Calculated properties

crystal	space group	case	method	remark	mean Mn–neighbor distance (8 nearest neighbors) [angstrom]	mean Cr–neighbor distance (8 nearest neighbors) [angstrom]
Ta4ReWMnCr	Pmm2	1 + 1 superlattice	DFT-r2SCAN	doubtful: the cells may differ in a second way, such as a distortion that only some of them made, so their differences needn't come from the stated change	2.686	2.702